Calculated properties

WC run on Ag2Cr3S6Te (P-62m) finished: density of states within about 0.4 eV of the Fermi level = 0.482 states/eV per atom, spin polarisation near the Fermi level = 69.09 %, largest spin moment on one atom = 0.666 μB
MACE-MPA-0 (machine-learned potential) run on Pb3InPd12 (Im-3m) finished: shear modulus (Hill average) = 46.68 GPa, Young's modulus (Hill average) = 125.4 GPa, highest zone-centre vibration of the computed cell = 167.2 cm⁻¹, energy of mixing from Pd3In and Pd3Pb in the Pm-3m structure = -5.619 meV/atom, Poisson's ratio (Hill average) = 0.343, longitudinal speed of sound in a polycrystal = 4.025 km/s
WC run on GaPO4(1 0 0) (I-4), 9.9 Å thick (remark: doubtful: it includes the strain energy of another functional's geometry) finished: surface energy = 0.92 J/m²
r2SCAN+D3(BJ) run on Hf2Se3S3 (Pm) finished: calculated band gap = 0.32 eV
MEAM (force field) run on CoFe2Mn (Imm2) finished: shear modulus (Hill average) = 69.89 GPa, Young's modulus (Hill average) = 185.6 GPa
DFT (PBEsol) run on WTaC(11-20) (P3m1), 6.1 Å thick finished: mean distance to the nearest neighbour = 2.084 Å, distance between the film's outermost nuclei = 4.654 Å, shortest distance between two atoms = 2.035 Å
DFT (PBE) run on CuAu-type GaInP2, Sn dopant on an In site, 1-in-8 replacement finished: calculated widest gap near the Fermi level = 0.858 eV, calculated gap between filled and empty levels = 0.000 eV; vs experiment: undoped Ga0.5In0.5P (alloy, F-43m): band gap = 1.9 eV (298 K, direct, disordered, lattice-matched to GaAs, spectroscopic ellipsometry)
PET-OMat-S (machine-learned potential) run on Sn3GeHf2N8 (Pm) finished: formation energy = -0.37 eV per atom
DFT (PBE) run on AlZr4ScN2 (P-6m2) finished: calculated band gap = 0.00 eV
vdW-DF-C09 run on SnTiCaSrO6 (Pmmm) finished: formation energy = -2.94 eV per atom
DFT (PBE) run on CoNi2Si6 (P-3m1) finished: lattice constant a = 3.803 Å, lattice constant c = 9.413 Å, density = 4.857 g/cm³, mean distance to the nearest neighbour = 2.314 Å, shortest distance between two atoms = 2.289 Å
DFT (PBEsol) run on NiCoSi4 (R-3m) finished: density of states within about 0.2 eV of the Fermi level = 0.176 states/eV per atom